Calculated properties

Crystal  Symmetry  System  Theory  Remark  Result
SrPdCuGe2  I-4m2, tetragonal  -  PET-OMAD-S (machine-learned potential)  -  enthalpy of formation -0.57 eV atom⁻¹
Ba3AlO  Pm-3m  -  revTPSS  doubtful: it includes the strain energy of another functional's geometry  enthalpy of formation -1.10 eV atom⁻¹
Zr2N  P42/mnm, tetragonal  using the Ti2N cell parameters  SG4  -  electronic density of states near the Fermi level (within about 0.2 eV) 0.512 states/eV per atom
Pb2CdI6  P-31m, trigonal  biaxially strained by -1.5% in the (0001) plane  HSE06+D3  -  theoretical energy gap 3.16 eV
Rh4AgLi  Pmmm, orthorhombic  +3.6% shear deformation between [010] and [001]  MACE-MPA-0 (machine-learned potential)  without LO-TO splitting  highest optical phonon frequency at Γ 445 cm⁻¹
TiZrIn  P63/mmc, hexagonal  -  DFT-HSE06  -  minimum optical phonon frequency ω_min at the Γ point (imaginary modes negative) 86.25 cm⁻¹
double perovskite Ca2LaTaO6  -  -  optB86b-vdW  -  conduction-band effective mass 1.20 mₑ
AuSeCl  P-1, triclinic  -  optB86b-vdW  -  conduction-band effective mass 0.29 mₑ
CaY3  P-6m2, hexagonal  -  HISS  -  electronic density of states near the Fermi level (within about 0.2 eV) 1.123 states/eV per atom; ⟨vF⟩ 1.771 10⁵ m/s
ZnSnSe  P3m1, trigonal  using the HgSnSe cell parameters  DFT (LDA)  without LO-TO splitting  highest optical phonon frequency at Γ 121 cm⁻¹
Ag2CuGeTe4  I-42m, tetragonal  -  DFT-r2SCAN  -  enthalpy of formation -0.09 eV atom⁻¹
Sr2TiAlO6  Fm-3m, cubic  -  DFT-r2SCAN  -  a 7.710 Å; density 5.016 g/cc; ⟨dNN⟩ 2.070 Å
WPt2Cu  P4/mmm  +1.5% biaxial strain in the (100) plane  PET-OMAD-S (machine-learned potential)  -  minimum optical phonon frequency ω_min at the Γ point (imaginary modes negative) 92.57 cm⁻¹
Li2BaAsP  I4mm, tetragonal  -  DFT-r2SCAN  -  enthalpy of formation -1.02 eV atom⁻¹
HfZr5In3N3  Cm, monoclinic  -  GAM  -  enthalpy of formation -0.72 eV atom⁻¹
CsHO  Cmc21, orthorhombic  using the RbHO cell parameters  DFT-PBEsol  without LO-TO splitting  highest optical phonon frequency at Γ 3123 cm⁻¹
chalcopyrite CuBS2  -  +2.25% biaxial strain in (100), no Poisson relaxation  DFT-r2SCAN  without LO-TO splitting  highest optical phonon frequency at Γ 619 cm⁻¹
Na2YAsO4  P2/m  -  WC  -  theoretical energy gap 1.50 eV
TaCo2Ga  Fm-3m  -2.4% biaxial strain in the (001) plane  PET-OMat-S (machine-learned potential)  without LO-TO splitting  highest optical phonon frequency at Γ 211 cm⁻¹
In2Al2N3P  C2, monoclinic  -  DFT-PBEsol  -  theoretical direct band gap 0.409 eV
Ti4GeC2P  P-6m2, hexagonal  -  DFT-PBEsol  -  atomic volume 12.6 Å³/atom
S  C2221, orthorhombic  biaxially strained by +1.5% in the (001) plane  r2SCAN+D3(BJ)  -  E_strained − E_unstrained 0.488 meV/atom; average in-plane normal stress (+ tensile, − compressive) 0.294 GPa
Al7InO12  Pm, monoclinic  -  r2SCAN0  -  theoretical energy gap 5.64 eV
Zr4Ti3NbGe4  I-42m  -  r2SCAN+SOC  -  atomic volume 18.2 Å³/atom